{"formula": "amorphous indium gallium zinc oxide with an atomic ratio of In:Ga:Zn = 1:1:4", "case": "O atom (neighbours Ga at 1.86 Å (which has 3 O), Zn at 1.94 Å (4 O), In at 2.05 Å (6 O); 3.19 Å from the defect) at an O vacancy holding one H (charge -1; as H on metal; the missing O was bonded to 1 Ga and 2 Zn; nearest metals Zn at 1.4 Å, Ga at 1.8 Å, Zn at 2.0 Å, Zn at 3.4 Å and In at 3.6 Å)", "xc": "LAK ΔSCF on r²SCAN geometries", "remark": "not checked against measurements; a learned potential made the glass; it may ionize in a larger cell; metals trap two of the electrons, and in HSE06 such forms are almost never as stable as charge +1; without the cell's charged background, about 0.2 eV higher per unit of positive charge", "core-electron binding energy shift ΔCEBE of O 1s from the O mean in the defect-free film [eV]": -0.84}
{"formula": "ruthenium (Ru)", "sg": "P6_3/mmc", "case": "scandium diffusion by exchange with a vacancy, occupying the Ru lattice site, associated with a missing Ru atom", "xc": "PBEsol on r²SCAN geometries", "remark": "the same calculation in r2SCAN missed its lab check on differences between solutes", "activation energy for diffusion including vacancy formation, thermal equilibrium vacancies [eV]": 4.98, "activation energy of diffusion at a fixed vacancy concentration [eV]": 1.94}
{"formula": "θ-alumina", "case": "Vac(O)-Si(Al) pair, C1-symmetric defect at the 3-fold O site, q = 0", "xc": "HSE06 at r²SCAN's lattice", "interatomic distance d_Si–O from the defect Si, averaged over 3 adjacent O atoms [Å]": 1.724}
{"formula": "hydroxylated bixbyite Y2O3(111), with 3.1 bridging OH per nm²", "case": "etch step *Y + *OH + HF(g) + H2O(g) → *Y-F + H2O(g) + H2O(g) (HF turning OH into H2O, with H2O as the proton's relay), periodic surface cell, 1.94 nm² in area", "xc": "ωB97M-V//r²SCAN+rVV10", "remark": "not checked against measurements; a lower path may exist", "energy barrier from the adsorbed state [eV]": 0.39, "ΔE_TS (relative to the separated reactants) [eV]": -0.95, "E_a,rev (from the adsorbed products) [eV]": 1.40}
{"formula": "reaction Ni(iPr-dad)2* → Ni(CH3CH(CH3)NCHCHNC(CH3)CH3)(iPr-dad)* + H* on Ni/Si-terminated NiSi(111) precovered with 3.9 Cl per nm²", "case": "1.54 nm² cell, iPr-dad: 1,4-diisopropyl-1,4-diazabutadiene", "xc": "harmonic transition-state theory on r²SCAN+rVV10//rev-vdW-DF2", "remark": "the same calculation in rev-vdW-DF2 missed its lab check on clean surfaces' barriers; the layer rearranges into a higher form than its reference, and a lower one may exist; the search may have missed a lower arrangement of the layer; any barrier to entering the layer is left out; may be too fast, as any rise to the separated fragments isn't counted", "log10 of the unblocked reaction probability per gas-surface encounter at 300 °C (no blocking by the layer)": 0.0}
{"formula": "missing O atom near the interface of amorphous HfO2 with amorphous In2O3", "case": "layer: amorphous HfO2, distance from interface 1: 5.4 Å, bonded atoms: 2 Hf", "xc": "HSE06", "remark": "one site in one model; one charge is only metastable; this method missed its lab check; includes rebonding", "energy of the vertical 0 → +1 charge transition level measured from the valence band edge of amorphous In2O3 [eV]": 2.09, "E_rel (q: 0 → +1, after the vertical transition) [eV]": 0.88, "offset ΔQ of the potential energy minima in the configuration coordinate diagram, +1/0 [amu^½ Å]": 9.0}
{"formula": "palladium silicide (Pd2Si)", "sg": "P-62m", "case": "yttrium diffusion by exchange with a vacancy, occupying the Pd lattice site, associated with a missing Pd atom", "xc": "r2SCAN", "remark": "this method missed its lab check", "activation energy of diffusion at a fixed vacancy concentration [eV]": 0.89}
{"formula": "the fifth transition state in the aqueous cleavage of the Si-O bond of Si(NH2)2(OH)-OSiH3 (a cluster model of silicon oxynitride) by water (helped by NH3)", "case": "3 further explicit waters, etchant at 1 mol/L, associative path; at this point: Si-O forms", "xc": "ωB97M-V/SMD//B3LYP-D4", "Si-O Wiberg bond order (bond to the leaving group)": 0.65, "IAO partial charge of the central Si [e]": 1.83, "q_IAO(leaving O) [e]": -1.02, "Wiberg bond index (WBI) for the incipient Si–O bond": 0.11}
{"formula": "unpassivated Si(111)-2×2 with adatoms and rest atoms", "case": "etch step CCl4(g) → CCl3 (on 1 Si) + Cl (on 1 Si) (CCl4 breaking its C-Cl bond), periodic surface cell, 1.54 nm² in area", "xc": "r²SCAN+rVV10", "Cl-C separation at the saddle point (bond broken in the reaction) [Å]": 2.08, "lower bound on the imaginary-mode wavenumber of the transition state [cm^-1]": 100}
{"formula": "first transition state in the aqueous cleavage of the Si-C bond of SiF3-CH2SiH3 (a cluster model of SiC or SiCO) by HF with H3O⁺", "case": "3 further explicit waters, etchant at 1 mol/L, its parts already together, associative path; at this point: Si-F forms and H transfer", "xc": "B3LYP-D4/C-PCM", "silicon–carbon separation along the bond to the leaving group [Å]": 1.833, "unsigned wavenumber of the imaginary mode [cm^-1]": 162, "silicon–fluorine separation along the forming bond [Å]": 2.247, "angle between the forming bond and the leaving-group bond [deg]": 84}
{"formula": "α-AlF3(01-12) at the hexacoordinated surface site", "case": "reaction Al(acac)3* → Al vacancy + Al(acac)3(g) at a top Al atom (originally bonded to 6 F), periodic surface cell, 1.92 nm² in area", "xc": "ωB97M-V//r²SCAN+rVV10", "remark": "not checked against measurements; a state may be metastable; crowded by its periodic images", "E_des(etch product) [eV]": 4.98}
{"formula": "tetragonal strontium titanate", "sg": "I4/mcm", "case": "point defect Vac(Ti), spin-polarized, total moment 1 μB at charge state -3 and 0 μB at charge state -4", "xc": "DD-r²SCAN", "remark": "one charge is never the lowest (negative U); depends on the cell's size; may include a distortion of the host itself; from an extrapolated curve; such barriers missed their lab check, and real ones can be far lower", "Marcus barrier for conduction-band electron capture by the -3 charge state [eV]": 0.26, "classical barrier for hole capture at charge state -4 (configuration-coordinate diagram) [eV]": 0.10, "ΔE_b for h⁺ capture (Marcus), initial charge state -4 [eV]": 0.11}
{"formula": "BiSbTe3", "sg": "P2/m", "case": "point defect Nb(Bi), atomically ordered alloy", "xc": "HSE06", "minimum Nb–Te interatomic distance in charge state +2 [Å]": 2.77, "Nb displacement from the ideal lattice site, charge state +2 [Å]": 0.23, "minimum Nb–Te interatomic distance in charge state +1 [Å]": 2.80, "Nb displacement from the ideal lattice site, charge state +1 [Å]": 0.22, "minimum Nb–Te interatomic distance in charge state 0 [Å]": 2.85, "Nb displacement from the ideal lattice site, charge state 0 [Å]": 0.20}
{"formula": "zircon-type ZrSiO4", "case": "point defect Ta(Zr)", "xc": "DD-RSH-CAM", "remark": "this method missed its lab check", "q_max (stable charge states) [e]": 1}
{"formula": "diamond (carbon)", "case": "point defect Hg(C), charge 0, spin 1, about C2v symmetry, nucleus: C with 4 C at 1.53 to 1.58 Å, 3.8 Å from the atom with the most spin, mean of 2 alike", "xc": "DD-PBE0 on HSE06 geometries", "isotropic ¹³C hyperfine coupling constant [MHz]": 6.11, "¹³C anisotropic hyperfine parameter b (A∥ = a + 2b) [MHz]": 0.57, "net spin within the atom's Voronoi cell [electrons]": 0.010}
{"formula": "beta-Ga2O3", "sg": "C2/m", "case": "Hg on Ga's site, charge +1, spin 1, on the Ga site with 6 O at a mean 2.00 Å, about Cs symmetry, nucleus: Ga with 6 O at 1.92 to 2.08 Å, 3.14 Å from the atom with the most spin, mean of 2 alike", "xc": "r²SCAN on HSE06 geometries", "remark": "the isotropic part lacks core polarization; in a test radical the isotropic part was over 25% off the all-electron value", "A_iso(⁶⁹Ga) [MHz]": -24.6, "axial hyperfine coupling constant b of ⁶⁹Ga (with A∥ = a + 2b) [MHz]": 0.26}
{"formula": "0.25 ML O(fcc)/Ir(111)-(2×2)", "case": "O atom (bonded to C and Ti, and to Ir of the surface; one of 3 alike) of intact adsorbed Ti(OMe)4, at a coverage of 0.98/nm²", "xc": "r²SCAN on r²SCAN+rVV10 geometries", "remark": "a bond of the surface opens", "Bader charge on O in the ground state [e]": -1.09, "net Bader charge of the core-ionized oxygen atom, core-hole charge included [e]": -0.71, "number of electrons gained by the adsorbate on core-hole formation from Bader analysis, which overestimates the charge transfer": 0.56, "peak-to-peak variation of the initial-state oxygen 1s shift among like atoms [eV]": 0.38}
{"formula": "amorphous Ga-Zn oxide (Ga:Zn = 5:1)", "case": "O atom (neighbours Ga at 1.82 Å (which has 4 O), Ga at 1.96 Å (4 O), Zn at 2.07 Å (6 O)), defect-free, quenched sample 6, 1 eV broadening, energy scale calibrated to ZnO's measured peak", "xc": "r²SCAN with half a core hole", "remark": "not checked against measurements; a learned potential made the glass", "absolute height of the 1st of 2 peaks in the oxygen K-edge absorption spectrum [Mb]": 1.24, "O K-edge XAS intensity at the top of peak 2 of 2 (as a cross section) [Mb]": 0.64}
{"formula": "shorted metal-ferroelectric-metal structure of Pca2_1 ZrO2(001) with Mo(110) as top and bottom electrodes", "case": "8 cation planes thick, bcc Mo strained to fit the film, abrupt single-domain model, polarization counted from cubic fluorite, with 1/2 H added for each outermost cation at its top interface, polarized toward the top interface", "xc": "LDA on r²SCAN+rVV10 geometries", "remark": "not checked against measurements; includes any change in the interface's reconstruction", "energy of hydrogenating the interface from its stoichiometric state, referenced to H2 at 0 K, uncorrected [eV per H added]": -0.87}
{"formula": "MgO", "sg": "Fm-3m", "case": "Ti on Mg's site next to a vacancy of Mg, charge -1, spin 1/2, about Cs symmetry, nucleus: O with 5 Mg at 2.10 to 2.13 Å and 1 Ti at 2.17 Å, 2.17 Å from the atom with the most spin", "xc": "r²SCAN on HSE06 geometries", "remark": "in a test radical the isotropic part was over 25% off the all-electron value", "isotropic hyperfine interaction with the oxygen-17 nucleus [MHz]": -1.49, "¹⁷O anisotropic hfi parameter (A∥ − a)/2 [MHz]": -2.28}
{"formula": "single Mn atom adsorbed at a close-packed step of Ta(110)", "xc": "transition-state theory on RPBE with PBEsol's prefactor", "remark": "the same calculation in r2SCAN+rVV10 missed its lab check on barriers; functionals disagree on its spin", "k_hop,down per path (T = 25 °C) [s⁻¹]": 0.040, "k_hop,down per path (T = 100 °C) [s⁻¹]": 24, "k_hop,down per path (T = 250 °C) [s⁻¹]": 35000, "k_hop,down per path (T = 400 °C) [s⁻¹]": 2e+06}
{"formula": "wurtzite gallium nitride", "case": "Mg(Ga)-Cd(Ga) pair, -1 charge state, S = 1/2, symmetry close to Cs", "xc": "DD-PBE0 on HSE06 geometries", "sum of Cd atomic spin populations [electrons]": 0.05, "sum of Ga atomic spin populations [electrons]": -0.01, "sum of Mg atomic spin populations [electrons]": 0.00, "sum of N atomic spin populations [electrons]": 0.96}
{"formula": "amorphous indium gallium zinc oxide with an atomic ratio of In:Ga:Zn = 2:1:3", "case": "Zn atom (bonded to 4 O; to 5 O without the defect; 2.57 Å from the defect) at an O vacancy (charge +2; the missing O was bonded to 1 In and 3 Zn; nearest metals Zn at 1.9 Å, Zn at 2.1 Å, In at 2.5 Å, Zn at 2.6 Å and Zn at 3.1 Å)", "xc": "HSE06 on r²SCAN geometries", "remark": "such values missed their lab check; a learned potential made the glass", "C_Q (e²qQ/h) of ⁶⁷Zn [MHz]": 18.8}
{"formula": "cubic gallium phosphide", "case": "point defect As(Ga), spin-polarized, total moment 0 μB at charge state 0 and 1 μB at charge state -1", "xc": "r2SCAN", "remark": "from an extrapolated curve; such values missed their lab check", "energy released on relaxing charge state -1 from the equilibrium geometry of charge state 0 to its own [eV]": 0.38, "Huang-Rhys parameter for charge state -1, from the relaxed geometry of charge state 0": 40}